Computed values

According to MACE-MPA-0 (machine-learned potential), Sr₂NiPd (P6₃/mmc) has a formation energy from the elements of -0.3 eV atom⁻¹. According to PET-MAD-S 1.6 (machine-learned potential), CaZn₅As₄ (P3̄m1) has a formation energy from the elements of -0.4 eV atom⁻¹. According to PBEsol, ordered Sn₀.₅Si₀.₅O₂ (F4̄3m) has a formation energy from the elements of -2.0 eV atom⁻¹. According to PBEsol, Ca₄As₂HBr (R3̄m) has a formation energy from the elements of -1.2 eV atom⁻¹. According to LDA, K₄ThO₄ (C2/m) (remark: doubtful: it includes the strain energy of another functional's geometry) has a formation energy from the elements of -2.4 eV atom⁻¹. According to RPA@r2SCAN, ScPdNS (P4/mmm) has a formation energy from the elements of -0.8 eV atom⁻¹. According to LDA, Ca₂CrO₄ (I4/mmm) (remark: doubtful: it includes the strain energy of another functional's geometry) has a formation energy from the elements of -2.9 eV atom⁻¹. According to PBEsol, Sc₂CoAgAl₄ (Amm2) has a formation energy from the elements of -0.5 eV atom⁻¹. According to LDA, Ag₂NiAl₄ (R3̄m) has a formation energy from the elements of -0.2 eV atom⁻¹. According to r²SCAN, Zr3InN2 (P63/mmc) has a formation energy from the elements of -1.5 eV atom⁻¹. According to SevenNet-0 (machine-learned potential), Y₂MnAl₄Ge₂ (I4/mmm) has a formation energy from the elements of -0.6 eV atom⁻¹. At the MACE-MPA-0 (machine-learned potential) level, ZrIr₃Ge₄ (Pm) shows a formation energy from the elements of -0.4 eV atom⁻¹. According to LAK, Al₂In₄N₃As₃ (Amm2) (remark: doubtful: it includes the strain energy of another functional's geometry) has a formation energy from the elements of 0.1 eV atom⁻¹. According to MACE-MPA-0 (machine-learned potential), RhAuCd₂In₂ (P4/mmm) has a formation energy from the elements of -0.2 eV atom⁻¹. According to LDA, Mg₃IrO₆ (R3̄) (remark: doubtful: it includes the strain energy of another functional's geometry) has a formation energy from the elements of -2.3 eV atom⁻¹. According to HSE06, Ge2W (I4/mmm) has a formation energy from the elements of 0.1 eV atom⁻¹.